crystal; system; method; remark; log10 k∞ (s⁻¹) at 200 °C; log10 k∞ (s⁻¹) at 300 °C; log10 k∞ (s⁻¹) at 400 °C
the gas-phase reaction Zr(NMe2)4 → ZrH(NMe2)3 + MeN=CH2; -; transition-state theory on PBE0-D3(BJ); "not checked against measurements; the saddle lies below the separated products"; -7.0; -3.4; -0.9
gas-phase reaction V(NtBu)(OtBu)3 → V(NtBu)(OH)(OtBu)2 + Me2C=CH2; -; transition-state theory on ωB97M-V//PBE0-D3(BJ); not checked against measurements; -10.0; -5.7; -2.7
gas-phase reaction Se(iPr)2 → SeH(iPr) + propene; -; transition-state theory on r²SCAN-D4//PBE0-D3(BJ); not checked against measurements; -9.3; -5.1; -2.2
the gas-phase reaction Ga(iBu)3 → GaH(iBu)2 + Me2C=CH2; -; transition-state theory on ωB97M-V//PBE0-D3(BJ); not checked against measurements; -1.5; 1.2; 3.0
gas-phase reaction Bi(vinyl)3 → BiH(vinyl)2 + C2H2; -; transition-state theory on PBE0-D3(BJ); "not checked against measurements; a lower saddle may have been missed"; -15.2; -10.0; -6.3
gas-phase reaction BH2(NiPr2) → BH + HNiPr2; -; transition-state theory on ωB97M-V//PBE0-D3(BJ); "not checked against measurements; the saddle lies below the separated products; the program warned about an electronic state"; -36.8; -27.2; -20.4
gas-phase reaction GaCl2(OiPr) → GaCl2(OH) + propene; -; transition-state theory on r²SCAN-D4//PBE0-D3(BJ); not checked against measurements; -10.6; -6.3; -3.3
gas-phase reaction SeH(NHMe) → Se + MeNH2; -; transition-state theory on r²SCAN-D4//PBE0-D3(BJ); "not checked against measurements; the products need a change of spin"; -2.1; 0.6; 2.4
gas-phase reaction SnCl3(OMe) → SnHCl3 + HCHO; -; transition-state theory on ωB97M-V//PBE0-D3(BJ); not checked against measurements; -12.5; -8.0; -4.8
gas-phase reaction Ti(NMe2)3(NEt2) → TiH(NMe2)3 + EtN=CHMe; -; transition-state theory on ωB97M(2)//PBE0-D3(BJ); not checked against measurements; -7.3; -3.8; -1.3
gas-phase reaction BH2(SMe) → BH + MeSH; -; transition-state theory on PBE0-D3(BJ); "not checked against measurements; the saddle lies below the separated products"; -35.2; -26.0; -19.5
the gas-phase reaction Ag(OMe) → AgH + HCHO; -; transition-state theory on ωB97M-V//PBE0-D3(BJ); not checked against measurements; 1.2; 3.4; 4.9
gas-phase reaction SnH3(NEtMe) → SnH2 + HNEtMe; -; transition-state theory on PBE0-D3(BJ); not checked against measurements; -5.9; -2.5; -0.2
gas-phase reaction ZnMe(nBu) → ZnHMe + C4H8; C4H8: 1-butene; transition-state theory on ωB97M-V//PBE0-D3(BJ); not checked against measurements; -7.7; -4.1; -1.6
the gas-phase reaction HfCl3(OMe) → HfHCl3 + HCHO; -; transition-state theory on ωB97M-V//PBE0-D3(BJ); "not checked against measurements; the saddle lies below the separated products"; -14.0; -9.1; -5.7
gas-phase reaction InEtCl2 → InHCl2 + C2H4; -; transition-state theory on ωB97M-V//PBE0-D3(BJ); not checked against measurements; -10.4; -6.3; -3.4
gas-phase reaction AlH3 → AlH + H2; -; transition-state theory on ωB97M-V//PBE0-D3(BJ); not checked against measurements; -15.9; -10.6; -6.9
gas-phase reaction PH2(OtBu) → PH2(OH) + Me2C=CH2; -; transition-state theory on ωB97M-V//PBE0-D3(BJ); not checked against measurements; -10.5; -6.1; -3.0
gas-phase reaction Pb(OEt)4 → Pb(OH)(OEt)3 + C2H4; -; transition-state theory on ωB97M(2)//ωB97M-V; not checked against measurements; -13.0; -8.3; -4.9
the gas-phase reaction Ti(NHEt)(NMe2)3 → TiH(NMe2)3 + HN=CHMe; -; transition-state theory on PBE0-D3(BJ); "not checked against measurements; the saddle lies below the separated products"; -8.4; -4.6; -2.0
gas-phase reaction AsH2(NHMe) → AsH3 + HN=CH2; -; transition-state theory on PBE0-D3(BJ); not checked against measurements; -15.9; -10.8; -7.2
gas-phase reaction ZnH(NEt2) → Zn + HNEt2; -; transition-state theory on r²SCAN-D4//PBE0-D3(BJ); not checked against measurements; -12.5; -8.0; -4.8
gas-phase reaction Zr(OiPr)4 → ZrH(OiPr)3 + Me2CO; -; transition-state theory on PBE0-D3(BJ)//ωB97M-V; "not checked against measurements; the saddle lies below the separated products"; -8.7; -5.0; -2.3
gas-phase reaction Sc(OMe)3 → ScH(OMe)2 + HCHO; -; transition-state theory on r²SCAN-D4//PBE0-D3(BJ); "not checked against measurements; the saddle lies below the separated products"; -12.9; -7.5; -3.7
gas-phase reaction SiH2Br2 → SiHBr + HBr; -; transition-state theory on CCSD(T)//ωB97M-V; not checked against measurements; -16.0; -10.7; -7.0
gas-phase reaction Y(OiPr)3 → Y(OH)(OiPr)2 + propene; -; transition-state theory on ωB97M-V//PBE0-D3(BJ); not checked against measurements; -17.8; -12.4; -8.5
gas-phase reaction InH2(iPr) → InH3 + propene; -; transition-state theory on ωB97M-V//PBE0-D3(BJ); not checked against measurements; -3.6; -0.7; 1.4
gas-phase reaction In(OtBu)3 → In(OH)(OtBu)2 + Me2C=CH2; -; transition-state theory on PBE0-D3(BJ); not checked against measurements; -11.8; -7.1; -3.8
the gas-phase reaction GeMe3(OiPr) → GeHMe3 + Me2CO; -; transition-state theory on CCSD(T)//PBE0-D3(BJ); not checked against measurements; -15.7; -10.7; -7.2
gas-phase reaction GaCl2(O2CH) → GaHCl2 + CO2; -; transition-state theory on r²SCAN-D4//PBE0-D3(BJ); not checked against measurements; -2.5; 0.4; 2.3
gas-phase reaction Zr(NMe2)3(OEt) → ZrH(NMe2)3 + MeCHO; -; transition-state theory on ωB97M-V//PBE0-D3(BJ); "not checked against measurements; the saddle lies below the separated products"; -10.0; -6.0; -3.1
the gas-phase reaction TeH(NHtBu) → Te + tBuNH2; -; transition-state theory on ωB97M(2)//PBE0-D3(BJ); "not checked against measurements; the products need a change of spin"; -2.8; 0.0; 2.0